Computed values

According to rev-vdW-DF2, 4H-silicon carbide has a formation energy of -0.29 eV per atom. As measured, it has a formation enthalpy of -0.345 eV/atom (4H).

According to PET-OMat-S (machine-learned potential), GaIn3AsSb3 in Cm, no. 8 has a formation energy of -0.14 eV per atom.

At the DFT (r2SCAN) level, NbTaCN in Pmm2, no. 25 (remark: doubtful: it includes the strain energy of another functional's geometry) shows a formation energy of -0.83 eV per atom.

At the DFT (LDA) level, In2GeHfO7 in Cm shows a formation energy of -2.37 eV per atom.

At the DFT-PBEsol level, cubic lead titanate (started as Pm-3m) shows a formation energy of -2.38 eV per atom. As measured, PbTiO3 (distorted CaTiO3 type, P4mm) has a formation enthalpy of -286.5 kcal/mol (298 K).

At the DFT (LDA) level, PbSrF4 in P4/nmm, no. 129 (remark: doubtful: it includes the strain energy of another functional's geometry) shows a formation energy of -3.22 eV per atom.

According to DFT-PBEsol, La2YAlO6 in P3m1 has a formation energy of -3.14 eV per atom.

According to MS2, L10 PtZn in P4/mmm has a formation energy of -0.57 eV per atom.

According to PET-OMAD-S (machine-learned potential), Hg6TeS2Se3 in C2, no. 5 has a formation energy of -0.18 eV per atom.

According to DFT-PBE, MnTiO4 in Pmn2_1, no. 31 (remark: not the ground state; doubtful: it includes the strain energy of another functional's geometry) has a formation energy of -2.32 eV per atom.

At the revPBE+D3(BJ) level, Al3P2As in P3m1, no. 156 shows a formation energy of -0.47 eV per atom.

According to DFT (r2SCAN), Pt7Ge2Si2 in P3m1, no. 156 (remark: doubtful: it includes the strain energy of another functional's geometry) has a formation energy of -0.44 eV per atom.

According to DFT-PBE, rutile niobium dioxide in P4_2/mnm, no. 136 (remark: doubtful: it includes the strain energy of another functional's geometry) has a formation energy of -2.54 eV per atom. Experiment gives it a formation enthalpy of -797 kJ/mol, or -2.75 eV/atom (rutile type).

At the DFT (r2SCAN) level, Cd4S2SeTe in I-4m2 shows a formation energy of -0.57 eV per atom.

According to SevenNet-0 (machine-learned potential), Zr2Rb2O5 in P4/mmm, no. 123 has a formation energy of -2.67 eV per atom.

According to PBE+D3(BJ), TiZrS2Se2 in P3m1, no. 156 has a formation energy of -1.37 eV per atom.

At the DFT-PBE level, AuFe3 in Pm-3m, no. 221 shows a formation energy of 0.15 eV per atom.

At the AM05 level, P4As in I4/mmm, no. 139 shows a formation energy of 0.33 eV per atom.

According to SevenNet-0 (machine-learned potential), SnAgEr in F-43m, no. 216 has a formation energy of -0.53 eV per atom.

According to DFT-PBEsol, TaVC2 in P-6m2 has a formation energy of -0.34 eV per atom.

According to vdW-DF-cx, MgGePBi in R3m, no. 160 (remark: doubtful: it includes the strain energy of another functional's geometry) has a formation energy of 0.01 eV per atom.

According to PET-OMat-S (machine-learned potential), Na4BN2Cl in P4/mmm, no. 123 has a formation energy of -0.73 eV per atom.

According to DFT-PBEsol, ordered Ga0.5In0.5P in P3m1, no. 156 has a formation energy of -0.26 eV per atom.

At the rVV10 level, FeNi2ClBr5 in P3m1, no. 156 shows a formation energy of -0.69 eV per atom.